Calculated properties

vdW-DF2 run on MoAl in Fd-3m finished: min. optical phonon freq. at Γ (imag. as negative) = 168.6 cm-1
MACE-MPA-0 (machine-learned potential) run on NbScCa2O6 in Fm-3m finished: min. optical phonon freq. at Γ (imag. as negative) = -230.8 cm-1
r²SCAN run on GaScN2 in R-3m (remark: doubtful: the pseudopotential, basis or grid may have caused an error) finished: min. optical phonon freq. at Γ (imag. as negative) = 130.4 cm-1
HSE06 run on bismuth tetroxide in C2/c, ε_[100] = -1.6%, uniaxial finished: min. optical phonon freq. at Γ (imag. as negative) = 60.59 cm-1
PBEsol run on Al2GaB2P5 in Cm finished: min. optical phonon freq. at Γ (imag. as negative) = 97.31 cm-1
PBEsol run on ZnTiLaGe2 in I-4m2 finished: min. optical phonon freq. at Γ (imag. as negative) = 92.47 cm-1
PBEsol run on In2Rh in P4/mmm finished: min. optical phonon freq. at Γ (imag. as negative) = 84.80 cm-1
r²SCAN run on HfSnO in P3m1 finished: min. optical phonon freq. at Γ (imag. as negative) = 65.10 cm-1
vdW-DF3-opt2 run on BSi2As in I-42d finished: min. optical phonon freq. at Γ (imag. as negative) = 144.7 cm-1
PBEsol run on Na4Be4AsP3 in I4mm finished: min. optical phonon freq. at Γ (imag. as negative) = 134.8 cm-1, average ε∞ = 7.750, zero-frequency electronic refractive index (directional average) = 2.784
optPBE-vdW run on SnSi4Ge2C in Cm, (001)-plane biaxial strain: -4.5% (remark: doubtful) finished: min. optical phonon freq. at Γ (imag. as negative) = 53.52 cm-1
PET-OMat-S (machine-learned potential) run on Ti2AgAl3 in P3m1 finished: min. optical phonon freq. at Γ (imag. as negative) = 47.63 cm-1
r²SCAN run on Mg2GeO4 in Imma, +1% uniaxial strain along [001] finished: min. optical phonon freq. at Γ (imag. as negative) = 159.3 cm-1
MACE-MPA-0 (machine-learned potential) run on TaCu2 in P6/mmm finished: min. optical phonon freq. at Γ (imag. as negative) = 86.66 cm-1
PBEsol run on YLa2Ge in P4/mmm finished: min. optical phonon freq. at Γ (imag. as negative) = 56.39 cm-1
MACE-MPA-0 (machine-learned potential) run on Hg4SSe3 in R3m, cell parameters taken from Cd4SSe3 finished: min. optical phonon freq. at Γ (imag. as negative) = 16.62 cm-1
HSE06 run on Ni2Y2Te in P-6m2 finished: min. optical phonon freq. at Γ (imag. as negative) = 32.01 cm-1
PBEsol run on ZnCd3Se4 in Amm2 finished: min. optical phonon freq. at Γ (imag. as negative) = 32.91 cm-1
PET-OMat-S (machine-learned potential) run on GaIn3SbAs3 in Amm2 finished: min. optical phonon freq. at Γ (imag. as negative) = 37.67 cm-1
PBEsol run on MgCaTe2 in R-3m finished: min. optical phonon freq. at Γ (imag. as negative) = 81.66 cm-1, average ε∞ = 7.672, average lattice thermal conductivity at 300 K = 3.917 W/(m·K), lattice thermal conductivity perpendicular to the c axis at 300 K = 3.686 W/(m·K), lattice thermal conductivity parallel to c (300 K) = 4.380 W/(m·K), average lattice thermal conductivity of the isotopically pure crystal at 300 K = 3.998 W/(m·K)
Stillinger-Weber (force field) run on Hg2ZnTe3 in I-4m2 finished: min. optical phonon freq. at Γ (imag. as negative) = 44.27 cm-1
MACE-MPA-0 (machine-learned potential) run on Ag2HgSiS4 in Pmn21 finished: min. optical phonon freq. at Γ (imag. as negative) = 23.06 cm-1
PBEsol run on SnPd2Mg in Fm-3m finished: min. optical phonon freq. at Γ (imag. as negative) = 99.68 cm-1
HSE06+D3(BJ) run on PtNbS3Se in P3m1 finished: min. optical phonon freq. at Γ (imag. as negative) = 24.53 cm-1
r²SCAN run on In2Ga2AlAs5 in I-4m2, +1.6% biaxial strain in the (001) plane, other dimensions held finished: min. optical phonon freq. at Γ (imag. as negative) = 50.34 cm-1
PBEsol run on In2MgSeS3 in P1, ε_[100] = +2.4%, uniaxial finished: min. optical phonon freq. at Γ (imag. as negative) = 74.69 cm-1, average ε∞ = 5.872, zero-frequency electronic refractive index (directional average) = 2.423
PBEsol run on Mg3ZnSeTe3 in R3m finished: min. optical phonon freq. at Γ (imag. as negative) = 27.21 cm-1
PBEsol run on Al2Cu3Ru in Cmmm, cell parameters taken from NiCu3Al2 finished: min. optical phonon freq. at Γ (imag. as negative) = 155.4 cm-1
PET-OMAD-S (machine-learned potential) run on HgAgNaSiSeTe3 in P1 finished: min. optical phonon freq. at Γ (imag. as negative) = 30.47 cm-1
PBEsol run on Pt2PdPbO6 in Cmmm finished: min. optical phonon freq. at Γ (imag. as negative) = 75.70 cm-1
r²SCAN run on AgYSe2 in C2/m, +1% biaxial strain parallel to (010), zero out-of-plane strain finished: min. optical phonon freq. at Γ (imag. as negative) = 44.45 cm-1, average ε∞ = 6.846, zero-frequency electronic refractive index (directional average) = 2.616
r2SCAN+rVV10 run on V2NbS6 in R-3 (remark: doubtful) finished: min. optical phonon freq. at Γ (imag. as negative) = -248.0 cm-1